DFT results

According to r2SCAN+rVV10, a surface Si atom (bonded to 3 Co and 3 Si, and to F of the adsorbate; level with the adsorbate-free surface's top heavy atom) beside reacted SiF4 (split into F3Si (on Co) and F (on Si)) on CoSi₂(111) (bare, Si-Co-Si termination) (θ = 0.91 nm⁻²) (remark: other products may be lower) has a shortest bond length Si-Co of 2.27 Å, a longest bond length Si-Co of 2.32 Å, a shortest bond length Si-Si of 2.57 Å, a longest bond length Si-Si of 2.61 Å and a bond length Si-F (to the adsorbate) of 1.61 Å.